Calculated properties

When NbSbO4 (Pna21) is measured, the density is 5.68 g/cm³ (stibiocolumbite).
Task: estimate the GGA-PBEsol result for stibiocolumbite (NbSbO4).
Answer: ρ_calc 5.74 g/cm^3

Q: What does r²SCAN give for perovskite CsCaF3?
A: The ρ_calc is 4.15 g/cm^3, the energy above the convex hull of competing phases is -11 meV/atom and the cohesive energy per atom is 4.82 eV per atom.

Q: What does r²SCAN give for antiperovskite Sc3InB?
A: The ρ_calc is 4.21 g/cm^3, the energy above the convex hull of competing phases is 82 meV/atom and the DOS at EF is 0.83 per eV per atom.

Task: estimate the r²SCAN result for RhIrSn [Pnma, No. 62].
Answer: ρ_calc 14.42 g/cm^3, energy above the convex hull of competing phases 158 meV/atom, cohesive energy per atom 5.41 eV per atom and DOS at EF 0.67 per eV per atom